DFT results

With r2SCAN+rVV10, we obtain for a single titanium adatom at a close-packed step of Ag(100) (remark: the adatom is metastable, as it's lower once it enters or rearranges the surface) a shortest distance to an Ag atom at the bottom of the step of 2.76 Å, a net Bader charge at the bottom of the step of 0.98 e and an unsigned Hirshfeld atomic spin moment at the foot of the step of 2.14 μB.